DFT results

| compound | case | theory | remark | result |
|---|---|---|---|---|
| unsupported 6-cation-layer ZrO2 (001) slab cleaved from the monoclinic P21/c phase | biaxially strained by +3%, no adsorbates | HSE06 on r²SCAN+rVV10 geometries | not checked against measurements; the k-mesh can miss a band edge | electron affinity (from the bulk band edge, mean of both faces) 2.97 eV |
| free-standing (110) slab of polar orthorhombic (Pca21) HfO2 with 8 cation layers | polar axis ∥ c, double-sided H2O adsorption at 5 per 36 Å² per face | r²SCAN+rVV10 | not checked against measurements; some molecules are loosely bound and turn easily; sensitive to the arrangement of H; the k-mesh can miss a band edge | electron affinity (from the bulk band edge, face with the higher vacuum level) 0.91 eV; electron affinity (from the bulk band edge, face with the lower vacuum level) 0.72 eV |